{"compound": "non-crystalline HfO2 with 6.7 surface OH groups per square nanometer", "system": "reaction HfCl4 → HfCl3* + Cl* at a full inhibitor layer of 1,2,4-triazole (bound by triazole + OH* → C2H2N3* + H2O; 4.2 per nm²), less one molecule per cell,, lateral cell area: 1.19 nm²", "method": "r2SCAN+rVV10", "remark": "an unconfirmed saddle; one patch of a glass that a learned potential made", "Bader charge of the reacting O atom at the transition state [e]": -1.28, "Bader charge of the reacting Cl atom at the transition state [e]": -0.73}
{"compound": "non-crystalline SiO2 with 4.1 surface OH groups per square nanometer", "system": "reaction Ru(tmm)(CO)3 → Ru(tmm)(CO)2* + CO (Ru(tmm)(CO)3 = tricarbonyl(trimethylenemethane)ruthenium) at a full inhibitor layer of (dimethylamino)dimethyl(3,3,3-trifluoropropyl)silane (bound by SiMe2(C2H4CF3)(NMe2) + H* → SiC5H10F3* + C2H7N; 2.1 per nm²), less one molecule per cell,, lateral cell area: 1.45 nm²", "method": "r2SCAN+rVV10", "remark": "one patch of a glass that a learned potential made; the slab has a lower form", "Bader charge of the reacting O atom at the transition state [e]": -1.46, "Bader charge of the reacting Ru atom at the transition state [e]": 0.88, "Bader charge of the reacting C atom at the transition state [e]": 1.15}
{"compound": "amorphous Al2O3 with 7.2 OH per nm²", "system": "reaction O-[C3H9Si]* + InCp → O-In* + [C3H9Si]C5H5 (InCp = (cyclopentadienyl)indium) at a full inhibitor layer of (dimethylamino)trimethylsilane (bound by SiMe3(NMe2) + H* → SiC3H9* + C2H7N; 2.7 per nm²), 1.11 nm² cell", "method": "r2SCAN+rVV10", "remark": "an unconfirmed saddle; one patch of a glass that a learned potential made; the slab has a lower form", "Bader charge of the reacting O atom at the transition state [e]": -1.60, "Bader charge of the reacting Si atom at the transition state [e]": 2.90, "Bader charge of the reacting In atom at the transition state [e]": 0.70, "Bader charge of the reacting C atom at the transition state [e]": -0.36}
{"compound": "Co native oxide surface model: wurtzite CoO(0001), 5.7 OH/nm², all bridging", "system": "reaction O-H* + MoO2Cl2 → O-MoO2Cl* + HCl at a full inhibitor layer of 3-hexyne (bound by hexyne + H* → C6H11*; 2.8 per nm²), lateral cell area: 1.40 nm²", "method": "r2SCAN+rVV10", "remark": "an unconfirmed saddle", "Bader charge of the reacting O atom at the transition state [e]": -1.21, "Bader charge of the reacting H atom at the transition state [e]": 0.54, "Bader charge of the reacting Mo atom at the transition state [e]": 2.45, "Bader charge of the reacting Cl atom at the transition state [e]": -0.60}
{"compound": "amorphous MoO3 with 4.1 OH per nm² (a model of molybdenum's native oxide)", "system": "reaction O-H* + Ru(EtCp)2 → O-Ru(EtCp)* + EtCpH (Ru(EtCp)2 = bis(ethylcyclopentadienyl)ruthenium) at a full inhibitor layer of aniline (bound by aniline + OH* → C6H6N* + H2O; 2.7 per nm²), less one molecule per cell,, 1.46 nm² cell", "method": "r2SCAN+rVV10", "remark": "an unconfirmed saddle; one patch of a glass that a learned potential made", "Bader charge of the reacting O atom at the transition state [e]": -1.10, "Bader charge of the reacting H atom at the transition state [e]": 0.23, "Bader charge of the reacting Ru atom at the transition state [e]": 0.67, "Bader charge of the reacting C atom at the transition state [e]": -0.10}